Simulation summary

| Compound | Symmetry | Functional | Result | experiment |
|---|---|---|---|---|
| Ti₂Nb₂VN₅ | I4mm, #107 | PBEsol | lattice parameter along the a axis 3.014 Å; length of lattice vector c 21.35 Å; mass density 6.894 g/cm3; mean nearest-neighbour (NN) spacing 2.088 Å; shortest Nb–neighbor distance in the first coordination shell 2.074 Å; distance from niobium to the furthest atom in its first coordination sphere 2.216 Å | - |
| Na₃Bi (sodium bismuthide) | Fm-3m, #225 | PBEsol | lattice parameter along the a axis 7.602 Å; mass density 4.203 g/cm3; mean nearest-neighbour (NN) spacing 3.292 Å | Na3Bi (hexagonal, P63/mmc): density = 3.7 g/cm³ (calculated density) |